First-principles data

When CH6MnN10 (space group P21/c) is calculated with r2SCAN+rVV10, the bulk over shear modulus is 2.17, the longitudinal sound speed is 4.36 km/s, the transverse sound speed is 2.33 km/s, the mean sound speed is 2.61 km/s, the Debye temperature is 355 K and the minimum lattice thermal conductivity is 1.1 W/(m K).

We ran r2SCAN meta-GGA on HfZrCoNi (space group Amm2) (remark: metallic, and in good metals electrons carry most of the heat) and found that its bulk over shear modulus is 3.94, its longitudinal sound speed is 4.45 km/s, its transverse sound speed is 1.94 km/s, its mean sound speed is 2.19 km/s, its Debye temperature is 258 K and its minimum lattice thermal conductivity is 0.73 W/(m K).

We ran r2SCAN meta-GGA on Hf8C4ON3 (space group R-3m) (remark: metallic, and in good metals electrons carry most of the heat) and found that its bulk over shear modulus is 1.39, its longitudinal sound speed is 6.15 km/s, its transverse sound speed is 3.73 km/s, its mean sound speed is 4.12 km/s, its Debye temperature is 534 K and its minimum lattice thermal conductivity is 1.4 W/(m K).

When TlAsF6 (space group R-3) is calculated with r2SCAN meta-GGA, the bulk over shear modulus is 2.50, the longitudinal sound speed is 2.40 km/s, the transverse sound speed is 1.22 km/s, the mean sound speed is 1.37 km/s, the Debye temperature is 165 K and the minimum lattice thermal conductivity is 0.44 W/(m K).

When FeNi12Sn3 (space group P4/mmm) is calculated with r2SCAN meta-GGA (remark: metallic, and in good metals electrons carry most of the heat), the bulk over shear modulus is 2.11, the longitudinal sound speed is 5.71 km/s, the transverse sound speed is 3.08 km/s, the mean sound speed is 3.44 km/s, the Debye temperature is 445 K and the minimum lattice thermal conductivity is 1.3 W/(m K).

We ran r2SCAN meta-GGA on LaPdBN (space group P4/nmm) (remark: metallic, and in good metals electrons carry most of the heat) and found that its bulk over shear modulus is 2.37, its longitudinal sound speed is 5.52 km/s, its transverse sound speed is 2.87 km/s, its mean sound speed is 3.21 km/s, its Debye temperature is 392 K and its minimum lattice thermal conductivity is 1.1 W/(m K).

We ran r2SCAN meta-GGA on VAgAu4 (space group Pmmm) (remark: metallic, and in good metals electrons carry most of the heat) and found that its bulk over shear modulus is 4.46, its longitudinal sound speed is 3.39 km/s, its transverse sound speed is 1.41 km/s, its mean sound speed is 1.59 km/s, its Debye temperature is 184 K and its minimum lattice thermal conductivity is 0.52 W/(m K).

When SmCuPb (space group P63/mmc) is calculated with r2SCAN meta-GGA (remark: metallic, and in good metals electrons carry most of the heat), the bulk over shear modulus is 1.67, the longitudinal sound speed is 3.65 km/s, the transverse sound speed is 2.11 km/s, the mean sound speed is 2.34 km/s, the Debye temperature is 243 K and the minimum lattice thermal conductivity is 0.53 W/(m K).

When SrGe (space group Cmcm) is calculated with r2SCAN meta-GGA (remark: metallic, and in good metals electrons carry most of the heat), the bulk over shear modulus is 1.31, the longitudinal sound speed is 4.29 km/s, the transverse sound speed is 2.64 km/s, the mean sound speed is 2.91 km/s, the Debye temperature is 282 K and the minimum lattice thermal conductivity is 0.57 W/(m K).

We ran r2SCAN+rVV10 on C11H20N2O4 (space group P-1) and found that its bulk over shear modulus is 1.79, its longitudinal sound speed is 4.15 km/s, its transverse sound speed is 2.35 km/s, its mean sound speed is 2.61 km/s, its Debye temperature is 401 K and its minimum lattice thermal conductivity is 1.3 W/(m K).

When FeCo2Ga4 (space group I4/mmm) is calculated with r2SCAN meta-GGA (remark: metallic, and in good metals electrons carry most of the heat), the bulk over shear modulus is 1.68, the longitudinal sound speed is 5.44 km/s, the transverse sound speed is 3.13 km/s, the mean sound speed is 3.48 km/s, the Debye temperature is 438 K and the minimum lattice thermal conductivity is 1.2 W/(m K).

When Ca6GaAl2 (space group Immm) is calculated with r2SCAN meta-GGA (remark: metallic, and in good metals electrons carry most of the heat), the bulk over shear modulus is 1.63, the longitudinal sound speed is 4.85 km/s, the transverse sound speed is 2.82 km/s, the mean sound speed is 3.12 km/s, the Debye temperature is 295 K and the minimum lattice thermal conductivity is 0.59 W/(m K).